Simulation summary

Bis(ethylbenzene)molybdenum adsorbed on a full inhibitor layer of (dimethylamino)trimethylsilane (bound by SiMe3(NMe2) + H* → SiC3H9* + C2H7N; 2.8 per nm²) on amorphous SiO<sub>2</sub> with 4.1 OH/nm² (in-plane cell area 1.45 nm²) was studied in transition-state theory on rev-vdW-DF2//r²SCAN+rVV10 (remark: not checked against measurements; one patch of a glass that a learned potential made; the slab has a lower form; with estimated vibrations), where its log10(k<sub>des</sub>/s⁻¹) for molecular desorption at 150 °C equals 12.4.